Computed values

## FePd2Ga [P4/mmm, #123]
DFT (LDA) results
bulk modulus: 199 GPa